Simulation summary

r2SCAN+rVV10 run on Pr-doped tetragonal (P42/nmc) Hf0.5Zr0.5O2 with Pr on 6.25% of cation sites and compensating vacancies on 1.56% of O sites, cell and ions relaxed to zero stress, single Hf15Zr15Pr2O63 SQS cell (remark: the tetragonal cell is distorted, and is tetragonal only on average) finished: Born effective charge Z* of Pr (average) = 4.20 e, Born effective charge Z* of Hf (average) = 5.26 e, Born effective charge Z* of Zr (average) = 5.36 e, Born effective charge Z* of O (average) = -2.66 e